Mo$_{5}$N$_{4}$ (R$\bar{3}$m), spin-orbit: if heavy by phonons alone in r2SCAN, at 300 K => phonon-limited resistivity at 300 K in r2SCAN, with any correction for spin-orbit coupling 41.24 μΩ cm, mean free path of electrons at 300 K in r2SCAN, with any correction for spin-orbit coupling 2.9 nm
PbYBiZrO$_{6}$ (Pc) by hybrid DFT (HSE06) => calculated least direct gap 2.87 eV
hexagonal GaP, temperature: 900, bands: hse06, carriers: electrons, doping: 19 by AMSET without the carriers' screening of phonons (r2SCAN's bands fitted to HSE06's, with spin-orbit coupling) => Seebeck coefficient with 10¹⁹ electrons per cm³ at 900 K by AMSET -532 μV/K, peak power factor with electrons at 900 K by AMSET 132.6 μW/(cm K²), peak power factor with electrons at 900 K by AMSET along the best axis 158.7 μW/(cm K²), ratio of the best axis's peak power factor with electrons at 900 K by AMSET to the worst axis's at that doping 2.0, peak figure of merit with electrons at 900 K for an assumed lattice 3.50
LTT Nd$_{2}$NiO$_{4}$ by r2SCAN+U => density 7.41 g/cm³, energy above competing phases 26 meV/atom